Computed values

[r²SCAN+rVV10] amorphous SiO2 slab with 4.1 Si-bound CH3 groups per nm² of surface, etch step (*O)3Si(CH3) + HF(g) + HF(g) → (*O)3SiF + CH4(g) + HF(g) (HF replacing CH3, with a second HF as the proton's relay), at the Si atom initially coordinated to three O at 1.62, 1.64 and 1.67 Å and one C at 1.85 Å, breaking the 1.85 Å bond, 1.45 nm² supercell (remark: not checked against measurements; one patch of a glass that a learned potential made; one site of one small amorphous model): coadsorption energy E_coads of both reactant molecules (negative = bound) = -0.94 eV